DFT results

Within r2SCAN+rVV10//rev-vdW-DF2, CH₃OH(a) → CH₂OH(a) + H(a) on RuAl(110)-Al/Ru (remark: not checked against measurements; the slab's lower magnetic state isn't used) is found to have a reaction energy (each species adsorbed separately) of -0.38 eV.
Within r2SCAN+rVV10//rev-vdW-DF2, CH₃OH* dissociation to CH₂OH* + H* at the (100) surface of iridium (remark: not checked against measurements) is found to have a reaction energy (each species adsorbed separately) of -0.62 eV.
Within optB88-vdW//rev-vdW-DF2, the reaction Al(Me-amd)(CH3)2* → Al(CH3)2* + Me-amd* on Al-terminated Ni2Al3(10-11) (Me-amd: N,N'-dimethylacetamidinate) (remark: this method puts whole depositions too far uphill) is found to have a reaction energy (each species adsorbed separately) of 0.09 eV.
the dissociation of adsorbed cyclo[C(CH₃)(SiH₃)CHCHCHCH] into adsorbed cyclo[C(CH₃)(SiH₂)CHCHCHCH] and adsorbed H on the Si-terminated (210) surface of HfSi (cell axes ordered b < c < a) was studied in optB88-vdW//rev-vdW-DF2 (remark: not checked against measurements), where its reaction energy (each species adsorbed separately) equals 0.18 eV.
CH₂NH₂* dissociation to CHNH₂* and H* on NiSi(010) with mixed Ni/Si termination (indexed with b < a < c) was studied in RPBE//rev-vdW-DF2 (remark: not checked against measurements), where its reaction energy (each species adsorbed separately) equals 0.34 eV.
Within optB88-vdW//rev-vdW-DF2, the reaction H₂* → 2 H* on Cl-precovered (8.8 nm⁻²), Al/Ir-terminated IrAl(110) (supercell area of 1.02 nm²) (remark: not checked against measurements; the surface itself rearranges) is found to have a reaction energy (each species adsorbed separately) of -0.15 eV.
Within r2SCAN+rVV10//rev-vdW-DF2, the reaction SiCl3N(CH3)2* → SiCl2N(CH3)2* + Cl* on Si/Ti-terminated Ti5Si3(0001) (remark: not checked against measurements; run without spin, with rev-vdW-DF2's change with spin added; the program warned about an electronic state) is found to have a reaction energy (each species adsorbed separately) of -4.13 eV.
the reaction H2* + I* → HI* + H* on Al/Cu-terminated θ-CuAl2(101) was studied in rev-vdW-DF2 (remark: not checked against measurements), where its reaction energy (each species adsorbed separately) equals 1.23 eV.
Within r2SCAN on r2SCAN+rVV10 geometries, the reaction C=C + NH3 → C(NH2)-CH of one molecule with one C=C bond in hydrogenated amorphous carbon (a-C:H) with 36% H (modelled as C96H54) (mean over 3 typical bonds) (remark: the same calculation in r2SCAN+rVV10 missed its lab check on reaction energies; the glass is a bond-switching model) is found to have a reaction energy (from the free gas and the empty glass, negative if favourable) of 1.39 eV.
Within RPBE//rev-vdW-DF2, C₂H₂(ads) → CHC(ads) + H(ads) on Al-terminated D023-ZrAl₃(110) (remark: not checked against measurements) is found to have a reaction energy (each species adsorbed separately) of 0.84 eV.
Within r2SCAN+rVV10//rev-vdW-DF2, the reaction TaCp2* + H* → Ta(Cp)* + CpH* on N-terminated ε-TaN(10-11) (remark: this method puts whole depositions too far uphill) is found to have a reaction energy (each species adsorbed separately) of 0.44 eV.
Within optB88-vdW//rev-vdW-DF2, the elementary step HfBr* → Hf* + Br* on Hf/N-terminated HfN(100) (remark: this method puts whole depositions too far uphill) is found to have a reaction energy (each species adsorbed separately) of 0.50 eV.
Within rev-vdW-DF2//r2SCAN+rVV10, the etch step (*N)2Si(OH)2 + H2O(g) + NH3(g) → (*N)Si(OH)3 + *NH + NH3(g) (H2O breaking the Si-N back bond, with NH3 as the proton's relay; once the site has reacted with 1 H2O; the site also has a dative bond to *NH2) on β-Si₃N₄(0001) surface with 6.0 NH₂ and 6.0 NH groups per nm² (1.50 nm² supercell) (remark: not checked against measurements; other bonds change too) is found to have a reaction energy (from the separated reactants to the separated products) of -1.49 eV, a reaction energy (from the separated reactants to the separated products, at the best site found) of -1.52 eV, a reaction energy (from the separated reactants to the adsorbed products, before desorption) of -1.82 eV and a desorption energy of the gaseous product of 0.33 eV.
The etch step *MoCl + *Cl → MoCl2(g) (the Mo is an adatom, and takes Cl from the terrace) on Cl-covered Mo(110) (3.6 Cl atoms per nm² on the terrace) (1.12 nm² supercell) was studied in r2SCAN+rVV10 (remark: not checked against measurements), where its reaction energy (to the adsorbed products, before desorption) equals -0.16 eV.
Within HSE06-D3(BJ)//r2SCAN+rVV10, the ligand transfer F* + AlCl(CH3)2 → CH3* + AlFCl(CH3), which hands CH3 to a top Al atom (originally bonded to 3 O and 3 F; already with 1 CH3 in place of as many F) on fluorinated α-Al₂O₃(0001) with 15.3 F/nm² (1.37 nm² supercell) (remark: not checked against measurements; a surface atom is also pulled from its site; other bonds change too) is found to have a reaction energy (from the separated reactants to the adsorbed products, before desorption) of 0.40 eV.
Within RPBE//rev-vdW-DF2, the surface reaction BH(ads) → B(ads) + H(ads) on Rh(100) (remark: not checked against measurements) is found to have a reaction energy (each species adsorbed separately) of -0.32 eV.
The etch step (*Si)2SiI2 → the surface without it + SiI2(g) (SiI2 leaving; once the site has reacted with 1 HI) on Si(100)-(2×1):H with one H per dimer atom (cell area 1.18 nm²) was studied in HSE06-D3(BJ)//r2SCAN+rVV10 with a ωB97M-V cluster correction (remark: r2SCAN+rVV10 missed its lab check on desorption), where its reaction energy (to the separated products) equals 3.50 eV.
The reaction CH3* + H* → CH4(g) (recombinative desorption) at two bonded surface atoms (In-CH3 and As-H) on otherwise clean (110)-oriented GaAs surface (1.35 nm² supercell) was studied in rev-vdW-DF2//r2SCAN+rVV10 (remark: not checked against measurements), where its reaction energy (to the separated products) equals -0.50 eV, its reaction energy (to the adsorbed products, before desorption) equals -0.65 eV and its desorption energy of the gaseous product equals 0.14 eV.
Within r2SCAN on r2SCAN+rVV10 geometries, the reaction P-O + CH3OH → P-OCH3 + H-O of one molecule with one P-O bond in PSG with a 1:8 P:Si atomic ratio (modeled as Si₃₂P₄O₇₄) (attack on P bonded to 4 O, cleaving one 1.59 Å bond to O that bridges 2 P at 132°, site chosen for low product energy) (remark: the same calculation in r2SCAN+rVV10 missed its lab check on reaction energies; the glass is a bond-switching model) is found to have a reaction energy (from the free gas and the empty glass, negative if favourable) of -0.51 eV.
the reaction TiI* → Ti* + I* on Al-terminated γ-TiAl(110) precovered with 17.5 Al per nm² (supercell area of 1.37 nm²) was studied in rev-vdW-DF2 (remark: this method puts whole depositions too far uphill), where its reaction energy (each species adsorbed separately) equals 0.64 eV.
Within RPBE//r2SCAN+rVV10, the reaction SiH2CH3* → SiH(CH3)* + H* (decomposition of an adsorbed fragment; the group's H moves to a surface Ge atom that is three or more bonds from its site, and its Si atom bonds to a surface Ge atom that is two bonds from its site) at the two atoms of one dimer (Ge-SiH2CH3 and Ge-H) on otherwise clean Si(001)-2×1, with its top layer of Ge (2.36 nm² cell) (remark: not checked against measurements; the reference surface relaxed to a lower form) is found to have a reaction energy (to the product, at the best site found) of -0.13 eV.
dissociation of adsorbed Mo(PF₃) into adsorbed Mo and adsorbed PF₃ on Mo/N-terminated β-Mo₂N(001) was studied in rev-vdW-DF2 (remark: this method puts whole depositions too far uphill), where its reaction energy (each species adsorbed separately) equals 0.26 eV.
Within r2SCAN+rVV10, the reaction C2H5* + H* → C2H6(g) (recombinative desorption) at two bonded surface atoms (Al-C2H5 and Sb-H) on otherwise clean (110)-oriented AlSb surface (1.61 nm² supercell) (remark: not checked against measurements) is found to have a reaction energy (to the separated products) of -0.12 eV, a reaction energy (to the adsorbed products, before desorption) of -0.38 eV and a desorption energy of the gaseous product of 0.26 eV.
Within r2SCAN+rVV10, the reaction Si-O + HBr → Si-Br + H-O of one molecule with one Si-O bond in fluorinated silicate glass (SiOF) containing 7 at.% F (Si₃₆F₈O₆₈ cell) (attack at the Si of one SiO4 unit, 1.62 Å bond taken as typical, leaving O shared by 2 Si with a bridging angle of 150°) (remark: this method missed its lab check on reaction energies; the glass is a bond-switching model) is found to have a reaction energy (from the free gas and the empty glass, negative if favourable) of 0.99 eV.
The reaction B-O + CH3OH → B-OCH3 + H-O of one molecule with one B-O bond in borophosphosilicate glass with three B and two P to 14 Si (modelled as Si28B6P4O75) (at one 1.35 Å bond picked as typical, with the attacked B bonded to 3 O, and the leaving O to 1 B and 1 Si at an angle of 149° to the bond) was studied in r2SCAN+rVV10 (remark: this method missed its lab check on reaction energies; the glass is a bond-switching model; the attacked bond doesn't fully break; the energy may include a settling of the glass), where its reaction energy (from the free gas and the empty glass, negative if favourable) equals -0.03 eV.
Within optB88-vdW//rev-vdW-DF2, the reaction Si3H8* → SiH3SiHSiH3* + H* on Si-terminated MnP-type RhSi(011) (axes b < a < c) precovered with 4.4 PF3 per nm² (1.58 nm² cell) (remark: not checked against measurements; it may split as it lands; an adsorbed state may be short-lived) is found to have a reaction energy (each species adsorbed separately) of 0.18 eV.
the fragmentation of Ni(CH₃N(CH₃)CH₂CHN(CH₃)CH₃)Cl₂ into NiCl₂ and CH₃N(CH₃)CH₂CHN(CH₃)CH₃ (all adsorbed) on the aluminum-terminated (100) facet of NiAl was studied in optB88-vdW//rev-vdW-DF2 (remark: this method puts whole depositions too far uphill), where its reaction energy (each species adsorbed separately) equals -0.28 eV.
HF* dissociation to F* + H* on F-precovered (15.0 nm⁻²) Al-terminated Al₃Ti(110) (supercell area of 1.4 nm²) was studied in rev-vdW-DF2 (remark: not checked against measurements; the surface itself rearranges; the layer rearranges into a lower form than its reference; the layer rearranges into a higher form than its reference, and a lower one may exist; an adsorbed state may be short-lived; the layer has a lower arrangement that the search missed; may include a further rebuilding of the surface), where its reaction energy (each species adsorbed separately) equals -1.59 eV.
the Al(CH₃)₃I* → Al(CH₃)₃* + I* step on the (001) face of Al/Cu-terminated η2-CuAl, indexed with b < c < a was studied in r2SCAN+rVV10//rev-vdW-DF2 (remark: this method puts whole depositions too far uphill), where its reaction energy (each species adsorbed separately) equals -0.52 eV.
Within rev-vdW-DF2, the reaction Mo(CH3NCH2)(N(CH3)2)* → Mo(N(CH3)2)* + CH3NCH2* on Si-terminated Mo5Si3(110) (remark: this method puts whole depositions too far uphill) is found to have a reaction energy (each species adsorbed separately) of -0.23 eV.
Within rev-vdW-DF2, bond cleavage in adsorbed MoCl₅ yielding MoCl₄* + Cl* on the Mo/Si termination of tetragonal MoSi₂(110) (remark: this method puts whole depositions too far uphill) is found to have a reaction energy (each species adsorbed separately) of -0.53 eV.
Within RPBE//r2SCAN+rVV10, the etch step *GeF + HF(g) → *GeF-F + H (on 1 O) (HF splitting its H-F bond; once the site has reacted with 1 HF) on bare rutile GeO2(110) (1.07 nm² cell) (remark: not checked against measurements; other bonds change too; sensitive to the slab's thickness) is found to have a reaction energy (from the separated reactants to the product) of 0.23 eV.